{"compound": "gas-phase reaction BiFCl2 → BiCl2 + F", "method": "a collision-limit estimate on ωB97M-V//PBE0-D3(BJ)", "remark": "not checked against measurements", "upper-bound log10 k(p→∞) at 200 °C, with k in s⁻¹": -27.2, "upper-bound log10 k(p→∞) at 300 °C, with k in s⁻¹": -19.5, "upper-bound log10 k(p→∞) at 400 °C, with k in s⁻¹": -14.1}
{"compound": "gas-phase reaction Ta(NH2)5 → Ta(NH2)4 + NH2", "method": "a collision-limit estimate on ωB97M-V//PBE0-D3(BJ)", "remark": "not checked against measurements", "upper-bound log10 k(p→∞) at 200 °C, with k in s⁻¹": -19.4, "upper-bound log10 k(p→∞) at 300 °C, with k in s⁻¹": -12.8, "upper-bound log10 k(p→∞) at 400 °C, with k in s⁻¹": -8.3}
{"compound": "the gas-phase reaction SiH3F → SiH2F + H", "method": "a collision-limit estimate on PBE0-D3(BJ)", "remark": "not checked against measurements", "upper-bound log10 k(p→∞) at 200 °C, with k in s⁻¹": -23.9, "upper-bound log10 k(p→∞) at 300 °C, with k in s⁻¹": -16.7, "upper-bound log10 k(p→∞) at 400 °C, with k in s⁻¹": -11.6}
{"compound": "gas-phase reaction Mo(CF3)F5 → MoF5 + CF3", "method": "a collision-limit estimate on ωB97M-V//PBE0-D3(BJ)", "remark": "not checked against measurements", "upper-bound log10 k(p→∞) at 200 °C, with k in s⁻¹": 11.2, "upper-bound log10 k(p→∞) at 300 °C, with k in s⁻¹": 12.7}
{"compound": "gas-phase reaction ZrCp2(NEt2)2 → ZrCp2(NEt2) + NEt2", "method": "a collision-limit estimate on r2SCAN-D4//PBE0-D3(BJ)", "remark": "not checked against measurements", "upper-bound log10 k(p→∞) at 200 °C, with k in s⁻¹": -7.2, "upper-bound log10 k(p→∞) at 300 °C, with k in s⁻¹": -2.3, "upper-bound log10 k(p→∞) at 400 °C, with k in s⁻¹": 1.1}
{"compound": "gas-phase reaction NbCl5(NH3) → NbCl5 + NH3", "method": "a collision-limit estimate on ωB97M(2)//PBE0-D3(BJ)", "remark": "not checked against measurements", "upper-bound log10 k(p→∞) at 200 °C, with k in s⁻¹": 4.0, "upper-bound log10 k(p→∞) at 300 °C, with k in s⁻¹": 6.1, "upper-bound log10 k(p→∞) at 400 °C, with k in s⁻¹": 7.5}
{"compound": "gas-phase reaction TiBr(NMe2)3 → Ti(NMe2)3 + Br", "method": "a collision-limit estimate on r2SCAN-D4//PBE0-D3(BJ)", "remark": "not checked against measurements", "upper-bound log10 k(p→∞) at 200 °C, with k in s⁻¹": -30.6, "upper-bound log10 k(p→∞) at 300 °C, with k in s⁻¹": -22.2, "upper-bound log10 k(p→∞) at 400 °C, with k in s⁻¹": -16.4}
{"compound": "gas-phase reaction GaMe2(OiPr) → GaMe(OiPr) + Me", "method": "a collision-limit estimate on r2SCAN-D4//PBE0-D3(BJ)", "remark": "not checked against measurements", "upper-bound log10 k(p→∞) at 200 °C, with k in s⁻¹": -13.5, "upper-bound log10 k(p→∞) at 300 °C, with k in s⁻¹": -8.0, "upper-bound log10 k(p→∞) at 400 °C, with k in s⁻¹": -4.1}
{"compound": "the gas-phase reaction Zr(NMe2)3(OMe) → Zr(NMe2)2(OMe) + NMe2", "method": "a collision-limit estimate on r2SCAN-D4//PBE0-D3(BJ)", "remark": "not checked against measurements", "upper-bound log10 k(p→∞) at 200 °C, with k in s⁻¹": -17.4, "upper-bound log10 k(p→∞) at 300 °C, with k in s⁻¹": -10.9, "upper-bound log10 k(p→∞) at 400 °C, with k in s⁻¹": -6.3}
{"compound": "gas-phase reaction SiH3(NiPr2) → SiH3 + NiPr2", "method": "a collision-limit estimate on r2SCAN-D4//PBE0-D3(BJ)", "remark": "not checked against measurements", "upper-bound log10 k(p→∞) at 200 °C, with k in s⁻¹": -17.5, "upper-bound log10 k(p→∞) at 300 °C, with k in s⁻¹": -11.1, "upper-bound log10 k(p→∞) at 400 °C, with k in s⁻¹": -6.7}
{"compound": "gas-phase reaction GeCl3(OEt) → GeCl2(OEt) + Cl", "method": "a collision-limit estimate on PBE0-D3(BJ)", "remark": "not checked against measurements", "upper-bound log10 k(p→∞) at 200 °C, with k in s⁻¹": -23.5, "upper-bound log10 k(p→∞) at 300 °C, with k in s⁻¹": -16.4, "upper-bound log10 k(p→∞) at 400 °C, with k in s⁻¹": -11.4}
{"compound": "gas-phase reaction ZnEt → Zn + Et", "method": "a collision-limit estimate on r2SCAN-D4//PBE0-D3(BJ)", "remark": "not checked against measurements", "upper-bound log10 k(p→∞) at 200 °C, with k in s⁻¹": 10.4, "upper-bound log10 k(p→∞) at 300 °C, with k in s⁻¹": 11.3, "upper-bound log10 k(p→∞) at 400 °C, with k in s⁻¹": 12.0}
{"compound": "the gas-phase reaction B(NCO)3 → B(NCO)2 + NCO", "method": "a collision-limit estimate on CCSD(T)//PBE0-D3(BJ)", "remark": "not checked against measurements", "upper-bound log10 k(p→∞) at 200 °C, with k in s⁻¹": -41.3, "upper-bound log10 k(p→∞) at 300 °C, with k in s⁻¹": -30.7, "upper-bound log10 k(p→∞) at 400 °C, with k in s⁻¹": -23.3}
{"compound": "gas-phase reaction Ag(hfac)(vtms) → Ag(hfac) + SiMe3(vinyl)", "system": "hfac: hexafluoroacetylacetonato, vtms: vinyltrimethylsilane", "method": "a collision-limit estimate on ωB97M-V//PBE0-D3(BJ)", "remark": "not checked against measurements", "upper-bound log10 k(p→∞) at 200 °C, with k in s⁻¹": 6.1, "upper-bound log10 k(p→∞) at 300 °C, with k in s⁻¹": 8.5, "upper-bound log10 k(p→∞) at 400 °C, with k in s⁻¹": 10.2}
{"compound": "gas-phase reaction Ti(OH)(OMe)3 → Ti(OMe)3 + OH", "method": "a collision-limit estimate on r2SCAN-D4//PBE0-D3(BJ)", "remark": "not checked against measurements", "upper-bound log10 k(p→∞) at 200 °C, with k in s⁻¹": -30.5, "upper-bound log10 k(p→∞) at 300 °C, with k in s⁻¹": -21.9, "upper-bound log10 k(p→∞) at 400 °C, with k in s⁻¹": -15.8}
{"compound": "gas-phase reaction SeH(iBu) → SeH + iBu", "method": "a collision-limit estimate on ωB97M(2)//PBE0-D3(BJ)", "remark": "not checked against measurements", "upper-bound log10 k(p→∞) at 200 °C, with k in s⁻¹": -11.8, "upper-bound log10 k(p→∞) at 300 °C, with k in s⁻¹": -6.6, "upper-bound log10 k(p→∞) at 400 °C, with k in s⁻¹": -2.9}